First-principles data

- monoclinic Ac1 Br1 C1 (space group #12): optB86b-vdW E_exfol 15.1 meV Å⁻²